We ran scalar-relativistic MP2 on an isolated pair of neutral Ti and W atoms (lowest electronic state found, relative to the separate atoms) (remark: not checked against measurements; lacks spin-orbit coupling, which matters here; less sure, as one determinant describes the pair poorly; far from CCSD(T), as second order isn't enough) and found that its interaction energy (1.6 Å apart) is -2.829 eV.
When an isolated neutral Ge–Cs atom pair (lowest-energy state found, with respect to the isolated atoms) is calculated with scalar-relativistic ωB97M-V (remark: not checked against measurements), the interaction energy (1.3 Å apart) is 64.65 eV, the interaction energy (1.4 Å apart) is 44.84 eV, the interaction energy (1.5 Å apart) is 31.07 eV, the interaction energy (1.6 Å apart) is 21.48 eV, the interaction energy (1.8 Å apart) is 10.14 eV and the interaction energy (2 Å apart) is 4.592 eV.
When an isolated neutral O–Y atom pair (lowest-energy state found, with respect to the isolated atoms) is calculated with scalar-relativistic MP2 (remark: not checked against measurements), the interaction energy (1.3 Å apart) is 1.786 eV, the interaction energy (1.4 Å apart) is -2.639 eV and the interaction energy (1.5 Å apart) is -5.386 eV.
We ran scalar-relativistic PBE0 on an isolated neutral N–Al atom pair (lowest-energy state found, with respect to the isolated atoms) (remark: not checked against measurements) and found that its interaction energy (0.7 Å apart) is 88.67 eV, its interaction energy (0.8 Å apart) is 57.14 eV, its interaction energy (0.9 Å apart) is 37.16 eV, its interaction energy (1 Å apart) is 23.18 eV, its interaction energy (1.1 Å apart) is 13.25 eV and its interaction energy (1.2 Å apart) is 6.572 eV.
We ran scalar-relativistic LDA on an isolated pair of neutral Ba and Hg atoms (lowest electronic state found, relative to the separate atoms) (remark: not checked against measurements) and found that its interaction energy (0.4 Å apart) is 9290.2 eV, its interaction energy (0.45 Å apart) is 6514.0 eV, its interaction energy (0.5 Å apart) is 4724.3 eV, its interaction energy (0.6 Å apart) is 2625.6 eV, its interaction energy (0.7 Å apart) is 1516.9 eV and its interaction energy (0.8 Å apart) is 922.5 eV.
When an isolated pair of neutral Cu and Os atoms (lowest electronic state found, relative to the separate atoms) is calculated with scalar-relativistic ωB97M-V (remark: not checked against measurements; lacks spin-orbit coupling, which matters here), the interaction energy (1 Å apart) is 152.2 eV, the interaction energy (1.1 Å apart) is 93.34 eV, the interaction energy (1.2 Å apart) is 57.81 eV, the interaction energy (1.3 Å apart) is 36.06 eV, the interaction energy (1.4 Å apart) is 22.66 eV and the interaction energy (1.5 Å apart) is 14.31 eV.
When an isolated neutral P–Cs atom pair (lowest-energy state found, with respect to the isolated atoms) is calculated with scalar-relativistic PBE0 (remark: not checked against measurements), the interaction energy (1.2 Å apart) is 77.00 eV, the interaction energy (1.3 Å apart) is 52.34 eV, the interaction energy (1.4 Å apart) is 35.06 eV, the interaction energy (1.5 Å apart) is 23.19 eV, the interaction energy (1.6 Å apart) is 15.16 eV and the interaction energy (1.8 Å apart) is 6.209 eV.
When an isolated pair of neutral K and Cu atoms (lowest electronic state found, relative to the separate atoms) is calculated with scalar-relativistic Hartree-Fock (remark: not checked against measurements), the interaction energy (1.1 Å apart) is 49.56 eV, the interaction energy (1.2 Å apart) is 33.06 eV, the interaction energy (1.3 Å apart) is 22.24 eV, the interaction energy (1.4 Å apart) is 15.18 eV, the interaction energy (1.5 Å apart) is 10.58 eV and the interaction energy (1.6 Å apart) is 7.543 eV.
When an isolated neutral Al–Hf atom pair (lowest-energy state found, with respect to the isolated atoms) is calculated with scalar-relativistic Hartree-Fock (remark: not checked against measurements), the interaction energy (0.6 Å apart) is 735.7 eV, the interaction energy (0.7 Å apart) is 430.5 eV and the interaction energy (0.8 Å apart) is 270.3 eV.
When an isolated neutral Ni–Pd atom pair (lowest-energy state found, with respect to the isolated atoms) is calculated with scalar-relativistic MP2 (remark: not checked against measurements), the interaction energy (1.3 Å apart) is 28.10 eV, the interaction energy (1.4 Å apart) is 16.81 eV, the interaction energy (1.5 Å apart) is 10.09 eV, the interaction energy (1.6 Å apart) is 6.734 eV, the interaction energy (1.8 Å apart) is 2.004 eV and the interaction energy (2 Å apart) is -0.582 eV.
When an isolated neutral C–Al atom pair (lowest-energy state found, with respect to the isolated atoms) is calculated with scalar-relativistic Hartree-Fock (remark: not checked against measurements), the interaction energy (0.07 Å apart) is 10154.9 eV, the interaction energy (0.1 Å apart) is 6038.5 eV, the interaction energy (0.125 Å apart) is 4241.9 eV, the interaction energy (0.15 Å apart) is 3132.7 eV, the interaction energy (0.2 Å apart) is 1903.8 eV and the interaction energy (0.25 Å apart) is 1264.6 eV.
We ran scalar-relativistic MP2 on an isolated neutral H–Ge atom pair (lowest-energy state found, with respect to the isolated atoms) (remark: not checked against measurements) and found that its interaction energy (0.6 Å apart) is 43.07 eV, its interaction energy (0.7 Å apart) is 25.82 eV, its interaction energy (0.8 Å apart) is 14.89 eV, its interaction energy (0.9 Å apart) is 7.958 eV, its interaction energy (1 Å apart) is 3.560 eV and its interaction energy (1.1 Å apart) is 0.802 eV.
When an isolated neutral Br–Hg atom pair (lowest-energy state found, with respect to the isolated atoms) is calculated with scalar-relativistic LDA (remark: not checked against measurements), the interaction energy (0.8 Å apart) is 615.9 eV, the interaction energy (0.9 Å apart) is 377.8 eV, the interaction energy (1 Å apart) is 234.0 eV, the interaction energy (1.1 Å apart) is 147.1 eV, the interaction energy (1.2 Å apart) is 93.69 eV and the interaction energy (1.3 Å apart) is 60.18 eV.
When an isolated neutral Sb–Bi atom pair (lowest-energy state found, with respect to the isolated atoms) is calculated with scalar-relativistic MP2 (remark: not checked against measurements; lacks spin-orbit coupling, which matters here), the interaction energy (1.2 Å apart) is 155.5 eV, the interaction energy (1.3 Å apart) is 101.4 eV, the interaction energy (1.4 Å apart) is 66.64 eV, the interaction energy (1.5 Å apart) is 43.82 eV, the interaction energy (1.6 Å apart) is 28.53 eV and the interaction energy (1.8 Å apart) is 10.99 eV.
When an isolated neutral Al–P atom pair (lowest-energy state found, with respect to the isolated atoms) is calculated with scalar-relativistic r²SCAN (remark: not checked against measurements), the interaction energy (1.5 Å apart) is 5.485 eV, the interaction energy (1.6 Å apart) is 2.539 eV, the interaction energy (1.8 Å apart) is -0.580 eV and the interaction energy (2 Å apart) is -2.081 eV.
When an isolated neutral O–Ag atom pair (lowest-energy state found, with respect to the isolated atoms) is calculated with scalar-relativistic CCSD(T) (remark: not checked against measurements), the interaction energy (1.1 Å apart) is 30.39 eV, the interaction energy (1.2 Å apart) is 17.80 eV, the interaction energy (1.3 Å apart) is 9.881 eV, the interaction energy (1.4 Å apart) is 4.991 eV, the interaction energy (1.5 Å apart) is 1.965 eV and the interaction energy (1.6 Å apart) is 0.126 eV.
When an isolated neutral Rh–Tl atom pair (lowest-energy state found, with respect to the isolated atoms) is calculated with scalar-relativistic MP2 (remark: not checked against measurements; lacks spin-orbit coupling, which matters here; far from CCSD(T), as second order isn't enough), the interaction energy (1.8 Å apart) is 5.488 eV and the interaction energy (2 Å apart) is -0.360 eV.
When an isolated pair of neutral Mn and Pb atoms (lowest electronic state found, relative to the separate atoms) is calculated with scalar-relativistic r²SCAN (remark: not checked against measurements), the interaction energy (0.35 Å apart) is 7427.9 eV, the interaction energy (0.4 Å apart) is 5068.1 eV, the interaction energy (0.45 Å apart) is 3584.2 eV, the interaction energy (0.5 Å apart) is 2601.6 eV, the interaction energy (0.6 Å apart) is 1412.3 eV and the interaction energy (0.7 Å apart) is 793.5 eV.
When an isolated neutral Lu–Au atom pair (lowest-energy state found, with respect to the isolated atoms) is calculated with scalar-relativistic MP2 (remark: not checked against measurements), the interaction energy (1.4 Å apart) is 43.53 eV, the interaction energy (1.5 Å apart) is 26.93 eV, the interaction energy (1.6 Å apart) is 15.95 eV, the interaction energy (1.8 Å apart) is 4.055 eV, the interaction energy (2 Å apart) is -1.096 eV and the interaction energy (2.2 Å apart) is -3.261 eV.
We ran scalar-relativistic MP2 on an isolated pair of neutral Be and Na atoms (lowest electronic state found, relative to the separate atoms) (remark: not checked against measurements) and found that its interaction energy (1.2 Å apart) is 8.964 eV, its interaction energy (1.3 Å apart) is 7.068 eV, its interaction energy (1.4 Å apart) is 5.640 eV, its interaction energy (1.5 Å apart) is 4.503 eV, its interaction energy (1.6 Å apart) is 3.573 eV and its interaction energy (1.8 Å apart) is 2.201 eV.
We ran scalar-relativistic PBE0 on an isolated neutral Y–Y atom pair (lowest-energy state found, with respect to the isolated atoms) (remark: not checked against measurements) and found that its interaction energy (0.7 Å apart) is 755.3 eV, its interaction energy (0.8 Å apart) is 479.1 eV, its interaction energy (0.9 Å apart) is 311.3 eV, its interaction energy (1 Å apart) is 204.3 eV, its interaction energy (1.1 Å apart) is 135.9 eV and its interaction energy (1.2 Å apart) is 90.31 eV.
When an isolated neutral Cl–Rh atom pair (lowest-energy state found, with respect to the isolated atoms) is calculated with scalar-relativistic Hartree-Fock (remark: not checked against measurements), the interaction energy (0.6 Å apart) is 798.1 eV, the interaction energy (0.7 Å apart) is 485.2 eV, the interaction energy (0.8 Å apart) is 295.2 eV, the interaction energy (0.9 Å apart) is 176.8 eV, the interaction energy (1 Å apart) is 108.1 eV and the interaction energy (1.1 Å apart) is 67.76 eV.
When an isolated neutral Mn–Tc atom pair (lowest-energy state found, with respect to the isolated atoms) is calculated with scalar-relativistic Hartree-Fock (remark: not checked against measurements), the interaction energy (2 Å apart) is 3.759 eV.
When an isolated neutral Cr–Ag atom pair (lowest-energy state found, with respect to the isolated atoms) is calculated with scalar-relativistic MP2 (remark: not checked against measurements; less sure, as one determinant describes the pair poorly), the interaction energy (1.8 Å apart) is 3.459 eV.